Calculated properties

formula & system & functional & remark & result \\
\hline
a free-standing (101) film of 6 cation layers cut from tetragonal (P42/nmc) HfO2 & indexed on a 3.6 × 3.6 × 5.2 Å cell, bare, doped with 1 Al for Hf and 1 interstitial H per 45 Å² cell, dopants in the second cation layer & one-shot HSE06 on r2SCAN+rVV10 orbitals and geometries & not checked against measurements; the doped film is only metastable & Al dopant formation energy with α-Al2O3 and H$_{2}$O as sources and monoclinic HfO$_{2}$ as sink 0.706 eV per Al \\
slab model of the orthorhombic Pca21 ZrO$_{2}$ (100) surface (free-standing, 6 cation layers) & polar axis c, 1×2 cell, bare, doped with 2 Al for Zr and 1 O vacancy per 51 Å² cell, dopants in the middle layers & r2SCAN+rVV10 & not checked against measurements; includes the doped film's leaving its phase & solution energy relative to corundum and monoclinic ZrO$_{2}$ 0.785 eV per Al; absolute value of the change in the vacuum potential jump on dopant incorporation 0.24 eV \\